[RPBE] Mn diffusion along the Σ5 twist grain boundary on the (001) plane of fcc Cu (remark: the same calculation in r2SCAN missed its lab check; may depend on the cell's width): relative stability of the Mn interstitial/interstitialcy (energy above the lowest-energy Mn state there) = 0.53 eV